Simulation summary

- tetragonal ordered LaAg₂In₀.₅Ga₁.₅ (#115), Sn incorporated on the In sublattice (SnIn), 1 out of 4: v2-sregTM density of states within about 0.4 eV of the Fermi level 0.592 states/eV per atom
- CaMn2As2 (P-3m1), Si substituting for As, 1 in 12: PBEsol density of states within about 0.4 eV of the Fermi level 0.496 states/eV per atom, spin polarisation near the Fermi level -3.23 %, net spin moment of the cell 0.266 μB, largest spin moment on one atom 3.301 μB
- tetragonal AgMg₂GeTe₄ (#121), neutral interstitial Mg (Mgᵢ), 32-atom supercell: r2SCAN density of states within about 0.4 eV of the Fermi level 0.161 states/eV per atom
- trigonal NbTa₄VC₆ (#164), neutral vanadium-on-Ta antisite (site 1 of 2), 48-atom supercell: HSE06 density of states within about 0.4 eV of the Fermi level 0.273 states/eV per atom
- orthorhombic PbAl₇Ir₄Ta₄ (#42), dopants on nearby sites: HSE06 density of states within about 0.4 eV of the Fermi level 0.251 states/eV per atom
- hexagonal NiY₂Si₃ (#191), neutral Y vacancy (VY) (next to 12 Si), 24-atom supercell: PBEsol density of states within about 0.4 eV of the Fermi level 0.411 states/eV per atom
- orthorhombic SnRh₃ (#69): HSE06 density of states within about 0.4 eV of the Fermi level 0.772 states/eV per atom, shear modulus (Hill average) 84.00 GPa, Young's modulus (Hill average) 224.8 GPa, Poisson's ratio (Hill average) 0.338, longitudinal speed of sound in a polycrystal 5.375 km/s, transverse speed of sound in a polycrystal 2.657 km/s
- alpha-Sn (Fd-3m), Nb substituting for Sn, 1 in 32: PBEsol density of states within about 0.4 eV of the Fermi level 0.263 states/eV per atom